1. a-InGaZnO<sub>4</sub>, In atom (bonded to 6 O at 2.13 to 2.40 Å), defect-free, quenched sample 8: r2SCAN with semicore states (remark: such values missed their lab check, which had only other elements; a learned potential made the glass) indium-115 quadrupolar coupling C_Q 224 MHz
2. amorphous Si<sub>3</sub>N<sub>4</sub>, surface groups: 4.3 NH<sub>2</sub>/nm² + 4.3 NH/nm², (ethylcyclopentadienyl)(pyrrolyl)ruthenium adsorbed, 1.16 nm² cell: transition-state theory on r2SCAN+rVV10 (remark: not checked against measurements; one patch of a glass that a learned potential made; the slab has a lower form) Arrhenius parameter E<sub>a</sub> of molecular desorption at 250 °C 0.82 eV, lg(A/s⁻¹) for desorption of the undissociated molecule, T = 250 °C 17.9, base-10 logarithm of the rate constant for desorption of the intact molecule in s⁻¹ at 150 °C 8.1, base-10 logarithm of the rate constant for desorption of the intact molecule in s⁻¹ at 250 °C 10.0, base-10 logarithm of the rate constant for desorption of the intact molecule in s⁻¹ at 350 °C 11.3, base-10 logarithm of the rate constant for desorption of the intact molecule in s⁻¹ at 450 °C 12.1